Calculated properties

## rocksalt SnTe, substitutional bismuth impurity at the tellurium site, substitution level 1/16
HSE06 results
remark: doubtful: it includes the strain energy of another functional's geometry
substitution energy: 1.10 eV

## Ba2IrO6 [P63mc, hexagonal], neutral barium vacancy (site 1 of 2), 54-atom supercell, elemental reference states
r2SCAN results
ΔEf: 9.05 eV

## Y3Cu [P4/mmm, tetragonal], (110) facet, film thickness 7.3 Å
r2SCAN results
E_surf: 1.02 J/m²

## ZrIrPtZn [I-4m2, tetragonal], substitutional hafnium impurity at the zirconium site, substitution level 1/8
PBEsol results
substitution energy: -0.20 eV

## YAu2Al2 [I4/mmm], (100) surface, 10.2 Å film
HSE06 results
remark: doubtful
density of states N(E) averaged over approximately EF ± 0.2 eV: 0.496 states/eV per atom

## L21 NbNi2Sn, neutral niobium vacancy, simulation box of 32 atoms
r2SCAN results
average nearest-neighbor outward relaxation at the defect site: 0.133 Å
displacement d_max of the most displaced host atom: 0.133 Å

## Cs2VF4 [I4/mmm, tetragonal], (100) facet, film thickness 6.3 Å
PBEsol results
remark: not the ground state
E_surf: 0.39 J/m²

## ZrRhCuSi2 [I-4m2, tetragonal], (100) facet, film thickness 3.7 Å
SG4 results
density of states N(E) averaged over approximately EF ± 0.2 eV: 0.688 states/eV per atom

## YbAu2 [I4/mmm, tetragonal], substitutional hafnium impurity at the ytterbium site, substitution level 1/9
MACE-MPA-0 (machine-learned potential) results
substitution energy: 1.08 eV

## BaZnGe3 [I4mm], (100) surface, 4.7 Å film
EV93 results
remark: doubtful
density of states N(E) averaged over approximately EF ± 0.2 eV: 0.555 states/eV per atom

## LaCu2GaGe [P4/nmm], (100) surface, 4.2 Å film
PBEsol results
density of states N(E) averaged over approximately EF ± 0.2 eV: 0.944 states/eV per atom

## TiRhCo2 [P4/mmm, tetragonal]
r2SCAN results
density of states N(E) averaged over approximately EF ± 0.4 eV: 1.117 states/eV per atom

## YMoN3 [Pmc21]
LDA results
computed minimum direct energy gap: 1.625 eV

## Mg6SnO8 [Fm-3m, cubic], substitutional sulfur impurity at the oxygen site (6-fold site), with 12.5% sulfur
DD-r2SCANH results
computed widest band gap in the vicinity of the Fermi level: 6.285 eV
computed highest occupied to lowest unoccupied eigenvalue gap: 6.285 eV

## Pt2Te2Se3S5 [P1, triclinic]
HSE06 results
remark: doubtful: it includes the strain energy of another functional's geometry
enthalpy of mixing ΔH_mix from the C2/m end members PtTeSe4 and PtTeS4: -0.135 meV atom⁻¹

## Al2PSb [R3m, rhombohedral], substitutional germanium impurity at the antimony site (site 2 of 2), substitution level 1/8
TASK results
remark: doubtful: the moment doesn't fit the electron count, so bands are partly filled on this k-mesh
net magnetic moment of the simulation cell (spin only): 0.573 μ_B
maximum local spin moment: 0.083 μ_B

## VCr2Mn [F-43m, cubic]
PBEsol results
net spin moment: 0.00 μ_B/atom

## TiFeCoGa [F-43m, cubic], neutral cobalt vacancy, simulation box of 32 atoms
HSE06 results
density of states N(E) averaged over approximately EF ± 0.4 eV: 0.216 states/eV per atom

## CsNa2Bi [Fm-3m, cubic]
HSE06 results
computed minimum direct energy gap: 0.538 eV

## Y3Ga2Sn2 [C2/m, monoclinic]
PBEsol results
density of states N(E) averaged over approximately EF ± 0.4 eV: 0.590 states/eV per atom
VRH shear modulus G: 39.24 GPa
E_VRH: 99.89 GPa
highest zone-center phonon frequency of the computed cell: 252.7 cm-1
Voigt-Reuss-Hill Poisson ratio ν_VRH: 0.273
aggregate compressional wave velocity VP: 4.437 km/s

## Al3AsSb2 [I-4m2], (100) surface, 8.5 Å film
HSE06 results
valence band maximum below the vacuum level: 5.32 eV

## MoNi3 [P63/mmc, hexagonal], (10-10) facet, film thickness 4.3 Å
r2SCAN results
mean nearest-neighbor separation: 2.408 Å
film thickness measured between the outermost atomic centers: 2.389 Å
minimum interatomic distance: 2.404 Å

## Ba3LaS4 [P2/c, monoclinic], neutral barium vacancy (site 2 of 3), 32-atom supercell, elemental reference states
r2SCAN+SOC results
remark: doubtful: it includes the strain energy of another functional's geometry
ΔEf: 2.26 eV

## LaTlI, two-dimensional structure
HSE06 results
EA: 3.53 eV

## Cr8Co [I4/mmm, tetragonal]
r2SCAN results
atomic volume: 11.4 Å³/atom

## MgLaAu4Zn2 [R-3m, rhombohedral], (10-10) facet, film thickness 5.1 Å
PBEsol results
density of states N(E) averaged over approximately EF ± 0.2 eV: 0.565 states/eV per atom

## Pd3B [Pnma, orthorhombic], substitutional silver impurity at the palladium site (13-fold site), substitution level 1/24
HSE06 results
remark: doubtful: it includes the strain energy of another functional's geometry
substitution energy: 0.86 eV

## IrPd8 [I4/mmm], (001) surface, 7.7 Å film
vdW-DF2 results
remark: doubtful: it includes the strain energy of another functional's geometry
E_surf: 1.13 J/m²

## HfTi2Pt2NiAl3 [Amm2, orthorhombic]
PET-OMat-S (machine-learned potential) results
atomic volume: 15.9 Å³/atom

## orthorhombic CaF2, substitutional titanium impurity at the calcium site, substitution level 1/8
HSE06 results
computed widest band gap in the vicinity of the Fermi level: 5.816 eV
computed highest occupied to lowest unoccupied eigenvalue gap: 3.714 eV
net magnetic moment of the simulation cell (spin only): 2 μ_B
maximum local spin moment: 1.711 μ_B
expt.: undoped CaF2 (Fm-3m): band gap 11.6 eV (band edge from absorption shoulder above the 11.2 eV exciton peak, VUV optical spectroscopy)

## Fe2CoSn [F-43m]
r2SCAN results
cell length a: 5.973 Å

## AgCu6 [I4/mmm], Au substituting for Ag, 1 in 5
LDA results
remark: doubtful: it includes the strain energy of another functional's geometry
substitution energy: -0.26 eV